At the r2SCAN+U level, iron gold oxide (FeAuO₃) (space group C2/m) (remark: has imaginary modes; without LO-TO splitting) shows a highest-frequency Γ mode without LO–TO splitting of 725 cm^-1.
According to r²SCAN, copper niobium oxide (CuNb₃O₈) (space group P2₁/c) has a ΔH_f of -2.57 eV per atom.